Formula  Symmetry  System  Method  Remark  Result
wurtzite GaN  P63mc  Ca on Ga's site next to Fe on Ga's site, in its lowest form at each charge  DD-r2SCAN  not checked against measurements  (0/-1) thermodynamic transition level above the valence band edge 0.96 eV; pressure coefficient of ε(0/-1) − EV 7 meV/GPa; rate of change with pressure of EC − ET for the (0/-1) level 30 meV/GPa
β-Ga2O3  -  Fe on the Ga site complexed with Ca on the Ga site, ground-state structure at each charge state q  r²SCAN  the supercell may bias an open shell's anisotropy; not checked against measurements  ∂E^f/∂ε_biax, (001) plane, tensile ε > 0, q = +1, EF = VBM -161 meV/%; formation energy strain slope, uniaxial tension ∥ [100], q = +1, EF − E_VBM = 0 -22 meV/%
the gas-phase reaction Sc(OAc)3 → Sc(OAc)2 + OAc  -  -  a collision-limit estimate on ωB97M-V//PBE0-D3(BJ)  not checked against measurements  log10(k∞,max/s⁻¹) at 200 °C -42.0; log10(k∞,max/s⁻¹) at 300 °C -31.2; log10(k∞,max/s⁻¹) at 400 °C -23.6
ordered Mg0.5Zn0.5Se  P-4m2, no. 115  Pd on the Mg site, ordered alloy  DD-RSH-CAM  -  upper limit of the stable charge-state range 1 e; lowest thermodynamically stable charge state -1 e
α-quartz SiO2(0001) (9.7 geminal Si–OH per nm²) modified with HF at 0.7 nm⁻²  -  recoil ejection of H2O from the surface, non-covalently held H2O, kicked as one body along the outward surface normal, O depth 0.68 Å from the topmost atom, 1.44 nm² cell, 0 K  HSE06 on r2SCAN geometries  not checked against measurements  E_removal (neutral H2O to infinite separation, unrelaxed) 0.68 eV
Ru  P6_3/mmc, no. 194  cleavage fracture on a (0001) plane decorated with Ir_Ru substitutional defects, Ir at the cleaved surface after relaxation, Ir areal density 3.95 nm⁻², i.e. 1 per 4 in-plane primitive cells, uncharged cell, interlayer spacing 2.13 Å at the cut  r²SCAN  -  q_Bader(Ir) -0.46 e; shortest Ir-Ru interatomic distance 2.6 angstrom; Ir height above the topmost host atom 0.02 angstrom
V_O defect in amorphous In-W oxide, In/W = 5/1  -  -  DD-PBE0  a learned potential made the glass; not checked against measurements; single trapped electrons weren't searched, and may be lower in hybrids; leaves out sites that trap nothing; at some sites another trap is over 1 eV lower  SD of the (+2/0) CTL over sites 0.50 eV; σ of ε(+2/0) over sites, after any downhill hop at each charge 0.47 eV; standard deviation across sites of the ε(+2/0) level, with the +2 and 0 states at the same site 0.48 eV
bare Cu(111)  -  Hf atom (bonded to 4 N, and to Cu of the surface) of intact adsorbed Hf(NEtMe)4, coverage 0.67 per nm²  r2SCAN ΔSCF on r2SCAN+rVV10 geometries  its lab check passed, but had no case like this; its calibration, in a metal, may not carry over; less sure for a transition metal in a compound  Hf 4f7/2 core-level binding energy (CLBE, Fermi-level reference, aligned to one measured peak) 15.61 eV